Computed values

formula	symmetry	system	theory	E_vac − EF [eV]
PdNiCuIn2(11-20)	P3m1	4.3 Å thick film	GGA-PBEsol	4.44
WGe2	I4/mmm	(101) surface, 15.3 Å film	HSEsol	4.99